DFT results

When a Σ11(113) grain boundary in Cu with its roomy atom taken out and S for its tight atom, in a 2-fold cell is calculated with LDA (SIESTA, on a learned potential's structure, single-ζ), the RA product is 0.8807 fΩ m².
When H3Si–OH bond insertion by Al(CH3) is calculated with CCSD(T) at the basis limit, the dissociation energy of the complex back to reactants is 26.78 kJ mol⁻¹, the activation barrier for insertion is 9.79 kJ mol⁻¹ and the energy of reaction is -167.31 kJ mol⁻¹.
When Ge hopping along Si⁴⁺-O-Si⁴⁺ in amorphous SiO2 with an oxygen vacancy (across 44: Si-O-Si 162°) at +4.0% strain is calculated with PET-MAD (a learned potential), the form. energy w.r.t. the atom in c-Si is 3.13 eV and the energy change ΔE of the diffusion jump is -0.189 eV.
We ran PET-MAD (a learned potential) on oxygen on two atomic layers of rhodium supported on the (0001) face of ruthenium (strain +1%) and found that its Ead of O at 1/4 ML coverage is -3.09 eV, its ΔE_ads(O, 1/4 → 1/2 ML) is -2.57 eV, its differential Ead of O (θ from 1/2 to 1 ML) is -1.60 eV and its ω⊥ of adsorbed O at θ = 1/4 ML is 489 cm^-1.
We ran PET-MAD (a learned potential) on a Σ13(320) grain boundary in Rh with S in hole 1 and Si for its roomy atom and S for its tight atom and found that its segregation energy per defect is -1.25 eV, its grain boundary energy (GBE) is -0.892 J/m² and its volume expansion per unit boundary area is 1.76 angstrom.
We ran PET-MAD (a learned potential) on Mo Σ11(113) with C_i at GB site 3 and found that its segregation energy per defect is -1.19 eV, its grain boundary energy (GBE) is 1.19 J/m² and its volume expansion per unit boundary area is 0.405 angstrom.
When O/Nb(110) after exposure to 2 L of O2 at 600 K is calculated with the mean of r2SCAN and BEEF-vdW, the E_ads of the last O atoms is -4.75 eV and the average adsorption energy per O atom is -4.82 eV.
When C hopping along Si¹⁺-O-Si³⁺ at a Si(110)/SiO2 interface, model C (across 29: Si-O-Si 144°) at +3.2% strain is calculated with PET-MAD (a learned potential), the form. energy w.r.t. the atom in c-Si is 2.75 eV and the energy change ΔE of the diffusion jump is 0.557 eV.
When the insertion of CF(OH) into H3Si-SiH3 is calculated with CCSD(T) at the basis limit, the activation barrier for insertion is 66.84 kJ mol⁻¹, the energy of reaction is -162.25 kJ mol⁻¹ and the ΔEST of the inserting species is 242.77 kJ mol⁻¹.
When B-doped a-Ti0.33(Si,Ge)0.67/Si0.5Ge0.5 contact sample 4 (dopant on Si site 2, plane 4, coordination: 3 Ge + 1 Si) is calculated with HSE06 + SOC, the bulk-to-site segregation energy is -0.505 eV and the electron injection barrier shift is 0.720 eV.
When O/Pd(1 ML)/Au(111) (1 L O2 dosed at 400 K) is calculated with PET-MAD (a learned potential), the E_ads of the last O atoms is -1.97 eV and the average adsorption energy per O atom is -2.36 eV.
We ran kinetic Monte Carlo on the mean of r2SCAN and BEEF-vdW on O/W(110) after exposure to 3 L of O2 at 300 K and found that its O* coverage is 0.35 ML.
When the Mo Σ13(510) GB with co-segregated interstitial S (site 1) and interstitial O (site 2) is calculated with DFT-r2SCAN, the segregation energy per defect is -2.83 eV, the grain boundary energy (GBE) is -1.62 J/m², the volume expansion per unit boundary area is 0.748 angstrom and the RA product is 1.045 fΩ m².
We ran kinetic Monte Carlo on BEEF-vdW (VASP) on O/Pt(111) after exposure to 300 L of O2 at 600 K and found that its O* coverage is 0.028 ML.
We ran r2SCAN (VASP, relaxed) on the Ga-for-Si substitution on the amorphous side of the Ti0.33(Si,Ge)0.67/Si0.5Ge0.5 junction (sample 4, site 7, local environment: 4 Ti, 2 Ge, 2 Si) and found that its bulk-to-site segregation energy is -0.429 eV, its electron injection barrier shift is 0.00746 eV and its ΔV on dopant incorporation is 2.05 Å^3.
We ran r2SCAN (VASP, relaxed) on the Se-doped a-Ti0.50Si0.50/Si contact (sample 8, dopant on Si site 13 in the film, coordination 6 Ti + 1 Si) and found that its bulk-to-site segregation energy is -2.03 eV, its electron injection barrier shift is 0.0342 eV and its ΔV on dopant incorporation is 3.34 Å^3.
We ran OrbMol (a learned potential, on PBE0 structures) on H3C–GeH3 bond insertion by SiFCl and found that its activation barrier for insertion is 123.66 kJ mol⁻¹, its energy of reaction is -160.90 kJ mol⁻¹ and its ΔEST of the inserting species is 282.35 kJ mol⁻¹.
We ran PET-MAD (a learned potential, unrelaxed) on a-Ti0.50Si0.50/Si interface model 10 with B_Si in plane 2 (site 2, 4 Si in the first shell) and found that its bulk-to-site segregation energy is -0.00696 eV.
When Se for Ge in plane 1 (site 5, with 3 Ti, 1 Ge and 1 Si as neighbours) at a contact of amorphous Ti0.50(Si,Ge)0.50 on Si0.5Ge0.5, wide sample 3 is calculated with a tunnelling model on r2SCAN (VASP, unrelaxed), the common logarithm of the specific contact resistance ρc in Ω·cm² is -9.08.
We ran a tunnelling model on HSE06 + SOC on Sb for Si in plane 1 (site 1, with 2 Pt and 2 Si as neighbours) at a contact of amorphous Pt0.50Si0.50 on Si, sample 2 and found that its common logarithm of the specific contact resistance ρc in Ω·cm² is -8.58.
We ran LDA (SIESTA, unrelaxed, basis: double-ζ polarised) on a Σ17(410) grain boundary in Cu with C in hole 3 and its roomy atom taken out and found that its RA product is 0.7672 fΩ m².
We ran HSE06 (VASP) on O adsorbed on monolayer Ru on Re(0001) under +1.5% strain and found that its Ead of O at 1/4 ML coverage is -3.07 eV.
When O/Sc(0001) at -4.5% strain is calculated with the mean of r2SCAN and BEEF-vdW, the Ead of O at 1/4 ML coverage is -6.22 eV, the adsorption-induced work-function shift ΔΦ at θ = 1/4 ML is 0.03 eV, the ω⊥ of adsorbed O at θ = 1/4 ML is 353 cm^-1 and the ΔE_swap of the top two layers with O adsorbed is 0.00 eV/atom.
When a (10-13) grain boundary in Ru, second form, with C in hole 2 and S for its tight atom is calculated with PET-MAD (a learned potential), the segregation energy per defect is -0.478 eV, the grain boundary energy (GBE) is 0.228 J/m² and the volume expansion per unit boundary area is 0.832 angstrom.